First-principles data

Q: What does B3LYP-D4/C-PCM give for the second transition state in the aqueous cleavage of the Si-C bond of Si(OH)F2-CH3 (a cluster model of a low-k organosilicate) by NH2O⁻ (3 further explicit waters, etchant at 1 mol/L, associative path; at this point: Si-C breaks and H transfer)?
A: The interatomic distance r(Si-C) for the bond to the departing group is 2.315 Å and the magnitude of the imaginary vibrational frequency is 1168 cm^-1.

Q: What does B3LYP-D4/C-PCM give for the first intermediate in the aqueous cleavage of the Si-C bond of SiF3-CH2OH (a cluster model of a low-k film, as made or after a plasma) by HF2⁻ (3 further explicit waters, etchant at 1 mol/L, associative path; at this point: adduct)?
A: The interatomic distance r(Si-C) for the bond to the departing group is 1.887 Å.

Task: estimate the B3LYP-D4/C-PCM result for the first transition state in the aqueous cleavage of the Si-C bond of SiF3-CH2SiH3 (a cluster model of SiC or SiCO) by HF with H3O⁺ (3 further explicit waters, etchant at 1 mol/L, its parts already together, associative path; at this point: Si-F forms and H transfer).
Answer: interatomic distance r(Si-C) for the bond to the departing group 1.833 Å, magnitude of the imaginary vibrational frequency 162 cm^-1, length of the forming Si–F bond 2.247 Å and ∠(forming bond, bond to LG) 84 degrees

Q: What does ωB97X-D3(BJ) give for the transition state of the gas-phase ligand exchange Ni(CH2CHCH2)2 + SiCl(CH3)3 → Ni(CH2CHCH2)Cl + Si(CH2CHCH2)(CH3)3 (singlet path)?
A: The length of the forming Si–C bond is 3.11 Å and the forming-bond Si-C Mayer BO is 0.09.

Task: estimate the B3LYP-D4/C-PCM result for the first intermediate in the aqueous cleavage of the Si-C bond of Si(OH)2F-CH2SiH3 (a cluster model of SiC or SiCO) by two HF (3 further explicit waters, etchant at 1 mol/L, its parts already together, associative path; at this point: adduct).
Answer: interatomic distance r(Si-C) for the bond to the departing group 1.869 Å